First-principles data

| formula | symmetry | method | remark | result |
|---|---|---|---|---|
| BaCaMg2Au4Sn2 | C222 | r²SCAN | - | average distance d_avg from Ca to the 16 nearest atoms 3.604 angstrom |
| CdGeTeO6 | P312 | r²SCAN | without LO-TO splitting | maximum zone-center phonon frequency (no LO-TO splitting) 716 cm^-1 |